DFT results

Crystal & System & Functional & Result \\
\hline
InP model cluster In(OH)$_{2}$(H$_{2}$O)-PH$_{2}$ at the second intermediate of its indium–phosphorus bond cleavage by HF in aqueous medium & no further explicit waters, etchant at 1 mol/L, a path on which the metal first binds the new group; at this point: with the bond whole and a new group other than water on the metal & B3LYP-D4/C-PCM & In(central)–P(leaving) bond length 2.715 Å; In-F bond length (entering group) 2.062 Å; entering group–reaction centre–leaving group bond angle 89 ° \\
the second transition state in the aqueous cleavage of the In-P bond of InCl2(H2O)-PH2 (a cluster model of InP) by water & 3 further explicit waters, in pure water, hydrolysis; at this point: In-P breaks & B3LYP-D4/C-PCM & In(central)–P(leaving) bond length 3.565 Å; magnitude of the unstable-mode frequency 45 1/cm \\